DFT results

[MACE-MPA-0 (machine-learned potential)] hexagonal CsVI3 [P6_3/mmc] (remark: not the ground state): lowest optical phonon at the zone centre (negative if imaginary) = 19.53 cm⁻¹
[HSE06] Ba2SrGa2 [P-3m1]: volume = 39.2 Å³ per atom